First-principles data

Formula; Symmetry; Case; Theory; Remark; Surface energy γ [J m-2]; lab value
(11-20) Sn2CGe surface; R3m; 5.8 Å slab; PET-OMat-S (machine-learned potential); -; 0.30; -
(11-20) ordered LiCd0.5Zn0.5P surface; R3m; 4.2 Å slab; DFT-PBE; -; 0.48; -
(11-20) ordered In0.8Al0.2P0.4As0.6 surface; R3m; 6.4 Å slab; PBE+D3(BJ); doubtful: it includes the strain energy of another functional's geometry; 0.77; -
(11-20) Al2CS surface; R-3m; 6.4 Å slab; PET-OMAD-S (machine-learned potential); -; 1.64; -
(110) rock salt PbSe surface; Fm-3m; 11.0 Å slab; DFT-PBEsol; doubtful: it includes the strain energy of another functional's geometry; 0.54; -
(11-20) ordered Sc0.5Al0.5N surface; R3m; 8.2 Å slab; PET-OMAD-S (machine-learned potential); -; 1.51; -
(110) MoGeSi surface; I4mm; 11.4 Å slab; DFT-PBE; doubtful: it includes the strain energy of another functional's geometry; 1.91; -
rock-salt ZrN; Fm-3m; (001) surface, 13.8 Å film; PET-OMAD-S (machine-learned potential); -; 1.43; -
CdSiBi2; I-42d; (110) surface, 4.6 Å film; PET-OMat-S+D3(BJ) (machine-learned potential); -; 0.42; -
(010) ordered Zr0.5Ti0.5Si surface; P2_1/m; 3.7 Å slab; BLYP; doubtful: it includes the strain energy of another functional's geometry; 1.34; -
(0001) Pb2Mo surface; P6_222; 5.0 Å slab; DFT (LDA); doubtful: it includes the strain energy of another functional's geometry; 0.35; -
Zr2VN3; P-3m1; (10-10) surface, 5.4 Å film; DFT-PBE; doubtful: it includes the strain energy of another functional's geometry; 2.22; -
(110) rock salt BaS surface; Fm-3m; 4.4 Å slab; DFT-PBE; doubtful: it includes the strain energy of another functional's geometry; 0.54; -
(110) WGeSi surface; I4mm; 7.0 Å slab; revPBE; doubtful: it includes the strain energy of another functional's geometry; 1.83; -
(11-20) NiCoAs2 surface; P-3m1; 3.6 Å slab; DFT-PBE; -; 0.54; -
FeSb2; Pnnm; (001) surface, 6.2 Å film; DFT-PBEsol; doubtful; 1.29; -
Al5As4Sb; R3m; (11-20) surface, 6.1 Å film; DFT-PBEsol; -; 0.77; -
L12 AlFe3; Pm-3m; (111) surface, 10.4 Å film; DFT-PBEsol; -; 2.37; -
(10-10) CdS surface; P6_3/mmc; 6.6 Å slab; DFT-PBEsol; -; 0.50; -
(101) CoTa2 surface; I4/mcm; 7.6 Å slab; MACE-MPA-0 (machine-learned potential); -; 2.54; -
(010) brookite TiO2 surface; Pbca; 13.9 Å slab; PET-OMat-S (machine-learned potential); -; 0.83; TiO2 (brookite, Pbca): mean surface energy = 1 J/m² (calorimetry)
BPS4; I-4; (100) surface, 13.2 Å film; revTPSS; doubtful: it includes the strain energy of another functional's geometry; 0.48; -
TiSi; Cmmm; (010) surface, 6.2 Å film; r²SCAN+rVV10; doubtful: it includes the strain energy of another functional's geometry; 1.36; -
zinc-blende AlAs; F-43m; (110) surface, 18.1 Å film; DFT-PBE; doubtful: it includes the strain energy of another functional's geometry; 0.76; -